Computed values

Q: What does DFT (r2SCAN) give for TiAg2Zn (space group I4/mmm)?
A: The phonon-limited basal-plane resistivity at 300 K is 25.29 uOhm cm, the phonon contribution to the c-axis resistivity at 300 K is 25.28 uOhm cm, the electron-phonon coupling parameter is 0.305 and the mean free path l$_e$ of conduction electrons at 300 K is 6.090 nm.

Q: What does DFT (r2SCAN) give for Mg$_2$Sc$_2$Cu (space group I4/mmm, #139) (-1% strain applied along the [100] axis)?
A: The V/N is 20.6 Å³ per atom.

Task: estimate the hybrid DFT (HSE06) result for ordered Cd$_{0.4}$Zn$_{0.6}$O (space group R3m, #160) (fixed Mg$_2$Zn$_3$O$_5$ cell).
Answer: calculated minimum direct energy gap 1.487 eV
Experiment gives Cd0.4Zn0.6O (alloy, wurtzite, P63mc) an optical gap of 2.95 eV (direct, electrodeposited polycrystalline film, optical transmission).

Task: estimate the DFT-LDA result for Ga$_2$AlAsSb$_2$ (space group P3m1, #156).
Answer: enthalpy of formation -0.19 eV atom⁻¹

Q: What does TASK give for SnPb3SeTe3 (space group R3m)?
A: The calculated energy gap is 1.21 eV.

Task: estimate the DFT (r2SCAN) result for CaAg$_2$Se$_2$ (space group P-3m1, #164).
Answer: m$_e$* 0.14 m_0

Q: What does DFT-LDA give for ordered CdS$_{0.25}$Se$_{0.25}$Te$_{0.5}$ (space group R3m, #160) (-0.5% (0001) biaxial strain)?
A: The V/N is 29.4 Å³ per atom.

Q: What does WC give for ordered Hf$_{0.5}$Ti$_{1.5}$NbN$_3$ (space group P312, #149)?
A: The DOS near E$_F$ (about ±0.4 eV) is 0.527 states/eV per atom.